Simulation summary

We ran AM05 on antimony substituting for aluminum in Mn2CoAl in F-43m (substituted fraction x = 1/8) (remark: doubtful: it includes the strain energy of another functional's geometry) and found that its energy of substitution is 1.2 eV.
We ran PET-OMat-S (machine-learned potential) on tantalum substituting for thorium in Th2Fe17H3 in R-3m (substituted fraction x = 1/4) and found that its energy of substitution is 1.8 eV.
We ran DFT-r2SCAN on Al substituting for Sn in La4Sn3 in I-43d (1 in 12) and found that its energy of substitution is 1.8 eV.
When lithium substituting for palladium (14-fold site) in Sc4IrPd3 in P4/mmm (substituted fraction x = 1/12) is calculated with DFT-r2SCAN, the energy of substitution is 1.8 eV.
We ran PET-OMat-S (machine-learned potential) on nickel substituting for palladium in Sr2PdAuIn4 in Amm2 (substituted fraction x = 1/4) and found that its energy of substitution is 1.2 eV.
We ran DFT-PBEsol on Pd substituting for Cd in CdSiP2 in I-42d (1 in 10) and found that its energy of substitution is 0.4 eV.
We ran MACE-MPA-0+D3(BJ) (machine-learned potential) on iridium substituting for niobium in Sr2AlNbO6 in Fm-3m (substituted fraction x = 1/4) and found that its energy of substitution is 7.7 eV.
When germanium substituting for aluminum (next to 1 As and 3 Sb) in ordered In0.25Al0.75As0.25Sb0.75 in Amm2 (substituted fraction x = 1/12) is calculated with rev-vdW-DF2 (remark: doubtful: it includes the strain energy of another functional's geometry), the energy of substitution is 1.2 eV.
We ran r²SCAN+D3(BJ) on Bi substituting for Sn in SnTe2 in P63mc (1 in 8) and found that its energy of substitution is 0.3 eV.
We ran DFT (LDA) on Re substituting for Bi (site 1 of 2) in rhombohedral BaBiO3 in R-3 (1 in 6) (remark: doubtful: it includes the strain energy of another functional's geometry) and found that its energy of substitution is -4.8 eV.
When Ga substituting for Cu in CuPbF6 in P-1 (1 in 4) is calculated with PET-OMat-S (machine-learned potential), the energy of substitution is -4.4 eV.
When germanium substituting for tin (6-fold site) in CaSn2O4 in Imma (substituted fraction x = 1/8) is calculated with SCAN+rVV10 (remark: doubtful: it includes the strain energy of another functional's geometry), the energy of substitution is 0.1 eV.
We ran DFT-r2SCAN on hafnium substituting for lanthanum (site 1 of 2) in La4MnOSe6 in P6_3mc (substituted fraction x = 1/8) and found that its energy of substitution is 3.4 eV.
We ran optB86b-vdW on Se substituting for As in chalcopyrite ZnSnAs2 in I-42d (1 in 16) (remark: doubtful: it includes the strain energy of another functional's geometry) and found that its energy of substitution is -0.1 eV.
When Si substituting for P in GaAl5PAs5 in Pmm2 (1 in 4) is calculated with DFT-HSE06, the energy of substitution is 2.6 eV.
We ran r²SCAN+SOC on tin substituting for niobium (site 1 of 3) in Nb6CN5 in P-6m2 (substituted fraction x = 1/24) and found that its energy of substitution is 5.4 eV.